Computed values

* H_O (one H on an O site) in amorphous In-Ga-Sn oxide with In:Ga:Sn = 4:1:1, q = -1, H–Ga = 1.56 Å, H–In = 2.11 Å, nearest O at 2.53 Å from H: r2SCAN (remark: a learned potential made the glass; this method's wavenumbers just missed their lab check) harmonic ν_max of H 1937 cm^-1, Bader charge of the hydrogen atom -0.47 e
* beta-Ga2O3, antimony atom occupying a gallium lattice site, charge +1, spin 1/2, on the Ga site with 6 O at a mean 2.00 Å, about Cs symmetry, nucleus: O with 3 Ga at 1.89 to 2.15 Å and 1 Sb at 2.09 Å, 2.09 Å from the atom with the most spin: r²SCAN on HSE06 geometries (remark: this charge is never the stable one; in a test radical the isotropic part was over 25% off the all-electron value) isotropic ¹⁷O hyperfine constant A_iso -84.1 MHz, A_dip(¹⁷O) (A∥ = A_iso + 2A_dip) -12.1 MHz
* GaAs in F-43m, ordered alloy with C substituting for 1 of 8 Ga atoms, neutral Ga7CAs8 supercell, space group F-43m, uniaxial tension along [111], all other stress components relaxed: RPBE (remark: not checked against measurements; the structure may change to another form before the highest stress; earlier instabilities weren't tested) ε_eng at peak tensile stress 18.4 %, change in ideal tensile strength relative to the pure host -27.7 %
* transition state for the gas-phase abstraction reaction RhH(CO)4 + Cl → Rh(CO)4 + HCl, reaction path with spin multiplicity 2: ωB97X-D3(BJ) imaginary frequency magnitude 690 cm^-1, Rh–Cl bond length (additional bond between the reactants) 2.81 Å, Mayer bond index of the additional Rh–Cl bond joining the two reactants 0.48, sum of Hirshfeld charges on the atoms of the first reactant 0.34 e, net spin population on the first reactant fragment 0.70